## ZnW4Ta5 (P4/mmm)
r²SCAN results
bulk modulus B0: 234 GPa

## Ba3Se2S (Immm)
r²SCAN+rVV10 results
bulk modulus B0: 42 GPa

## CuNiCa2P2 (P-6m2)
r²SCAN results
bulk modulus B0: 87 GPa

## orthorhombic perovskite terbium cobaltite
r²SCAN+U results
bulk modulus B0: 220 GPa

## AlAu4AgMg2 (R-3m)
r²SCAN results
bulk modulus B0: 110 GPa

## Rh2Sr2GeSi (P4mm)
r²SCAN+rVV10 results
bulk modulus B0: 40 GPa

## Sc4La (I4/m)
r²SCAN results
bulk modulus B0: 45 GPa

## CrLiGe2O6 (C2/c)
r²SCAN+U results
bulk modulus B0: 117 GPa

## Zn3Au2Sc (P6/mmm)
r²SCAN results
bulk modulus B0: 120 GPa

## Sc5SeS5 (C2/m)
r²SCAN results
bulk modulus B0: 86 GPa

## C32H30CoN2O10 (P-1)
r²SCAN+rVV10 results
bulk modulus B0: 18 GPa

## Na3YB2O6 (P21/c)
r²SCAN results
bulk modulus B0: 62 GPa

## NiY3 (Pnma)
r²SCAN results
bulk modulus B0: 52 GPa

## Mn2Ba2OSe2F2 (I4/mmm)
r²SCAN results
bulk modulus B0: 65 GPa

## V2ZnO2F8 (P-1)
r²SCAN+rVV10 results
bulk modulus B0: 21 GPa

## BaGeS3 (P21/c)
r²SCAN+rVV10 results
bulk modulus B0: 31 GPa